First-principles data

Al vacancy near the interface of SiO2 deposited on the polar faces of Al0.25Ga0.75N, depth 1.4 Å in Al0.25Ga0.75N, interface 2 = N-polar (000-1) Al0.25Ga0.75N meeting SiO2, 4 N nearest neighbours | HSE (remark: one site in one model; the defect moves or rebonds away from this site; includes a wider rearrangement of the stack; this method missed its lab check; includes rebonding) | trap energy ET − Ev in Al0.25Ga0.75N band-edge reference, vertical transition 0 → -1 4.33 eV | relaxation energy after the vertical transition from charge 0 to -1 2.44 eV | trap energy ET − Ev in Al0.25Ga0.75N band-edge reference, vertical transition -1 → 0 0.79 eV | relaxation energy after the vertical transition from charge -1 to 0 1.10 eV | configuration-coordinate difference ΔQ between the 0 and -1 charge states 16.8 amu^½ Å